Calculated properties

orthorhombic AlRuTa (space group Imma, #74) / HSEsol / calculated band-gap energy 0.00 eV
tetragonal HfNiN$_2$ (space group I4$_1$/amd, #141) / PBEsol (remark: not the ground state; doubtful) / frequency of the lowest Γ-point optical mode (negative values denote imaginary frequencies) 105.8 cm-1